{"formula": "gaseous RhF2⁺", "case": "triplet, cation of: rhodium difluoride", "xc": "r2SCAN-D4//ωB97X-D3(BJ)", "remark": "the singlet is spin-contaminated, so the true gap is probably about twice this", "electronic energy difference (singlet minus triplet) [eV]": 0.31}
{"formula": "gaseous Ni(EtCp)H", "case": "name: (ethylcyclopentadienyl)hydridonickel", "xc": "B2GP-PLYP-D3(BJ)//ωB97X-D3(BJ)", "remark": "the singlet is spin-contaminated, so the true gap is probably about twice this", "electronic energy difference (singlet minus triplet) [eV]": 0.42}
{"formula": "gaseous NbO(NH2)", "case": "name: amidooxoniobium", "xc": "B2GP-PLYP-D3(BJ)//ωB97X-D3(BJ)", "remark": "the singlet is spin-contaminated, so the true gap is probably about twice this", "electronic energy difference (singlet minus triplet) [eV]": 0.17}
{"formula": "gaseous RhO3⁻", "case": "triplet, anion of: rhodium trioxide", "xc": "B2GP-PLYP-D3(BJ)//ωB97X-D3(BJ)", "remark": "the singlet is spin-contaminated, so the true gap is probably about twice this", "electronic energy difference (singlet minus triplet) [eV]": 0.61}
{"formula": "gaseous CuF(NH2)⁺", "case": "triplet, cation of: amidofluorocopper", "xc": "ωB97M-V//ωB97X-D3(BJ)", "remark": "the singlet is spin-contaminated, so the true gap is probably about twice this; a ground state's spin is unsure", "electronic energy difference (singlet minus triplet) [eV]": 0.03}
{"formula": "gaseous TiCpMe2⁻", "case": "triplet, anion of: (cyclopentadienyl)dimethyltitanium", "xc": "PBE0-D3(BJ)//ωB97X-D3(BJ)", "remark": "the singlet is spin-contaminated, so the true gap is probably about twice this", "electronic energy difference (singlet minus triplet) [eV]": 0.26}
{"formula": "gaseous TiEt⁺", "case": "triplet, rearranged, cation of: ethyltitanium", "xc": "r2SCAN-D4//ωB97X-D3(BJ)", "remark": "the singlet is spin-contaminated, so the true gap is probably about twice this", "electronic energy difference (singlet minus triplet) [eV]": 0.45}
{"formula": "gaseous MoMeF4⁻", "case": "triplet, anion of: tetrafluoro(methyl)molybdenum", "xc": "PBE0-D3(BJ)//ωB97X-D3(BJ)", "remark": "the singlet is spin-contaminated, so the true gap is probably about twice this", "electronic energy difference (singlet minus triplet) [eV]": 0.41}
{"formula": "gaseous ReOCl", "case": "name: chlorooxorhenium", "xc": "PBE0-D3(BJ)//ωB97X-D3(BJ)", "remark": "the singlet is spin-contaminated, so the true gap is probably about twice this", "electronic energy difference (singlet minus triplet) [eV]": 0.36}
{"formula": "gaseous Sn(NEtMe)⁻", "case": "triplet, anion of: (ethylmethylamido)tin", "xc": "B2GP-PLYP-D3(BJ)//ωB97X-D3(BJ)", "remark": "the singlet is spin-contaminated, so the true gap is probably about twice this", "electronic energy difference (singlet minus triplet) [eV]": 0.18}
{"formula": "gaseous TaF(OH)⁻", "case": "triplet, anion of: fluoro(hydroxo)tantalum", "xc": "ωB97M-V//ωB97X-D3(BJ)", "remark": "the singlet is spin-contaminated, so the true gap is probably about twice this; a ground state's spin is unsure", "electronic energy difference (singlet minus triplet) [eV]": 0.33}
{"formula": "gaseous Rh(OH)2⁻", "case": "triplet, anion of: dihydroxorhodium", "xc": "PBE0-D3(BJ)//ωB97X-D3(BJ)", "remark": "the singlet is spin-contaminated, so the true gap is probably about twice this", "electronic energy difference (singlet minus triplet) [eV]": 0.30}